Computed values

BaPb(CO₃)₂ [C2/c, no. 15] / r²SCAN / n(Ba 5p) per atom summed over filled states 6.0 / occupied Ba 5p band centre relative to the VBM -10.62 eV / n(Pb 6s) per atom summed over filled states 1.9 / occupied Pb 6s band centre relative to the VBM -4.97 eV / n(Pb 6p) per atom summed over filled states 0.8 / occupied Pb 6p band centre relative to the VBM -3.98 eV
HgCdS₂ [Pmn2₁, no. 31] / r2SCAN+rVV10 shifted to the HSE06 gap / real part of the refractive index for E ∥ a at 589 nm 2.64 / index of refraction along b at a wavelength of 589 nm 2.63 / c-axis refractive index at 589 nm 2.68
Sr₂Fe₂O₅ [Fmmm, no. 69] / r2SCAN+U / effective hole mass parallel to b 0.48 m_0 / a-axis hole effective mass 0.50 m_0
Pb₂In₂Si₂O₉ [Pna2₁, no. 33] / r²SCAN / m*_DOS (electrons) 0.90 m_0 / conduction band effective density of states N_c at 300 K 2.2e+19 cm^-3 / CB1–CB2 separation 0.02 eV / hole effective mass 8.2 m_0 / valence-band density-of-states effective mass 9.6 m_0 / N_V (300 K) 7.5e+20 cm^-3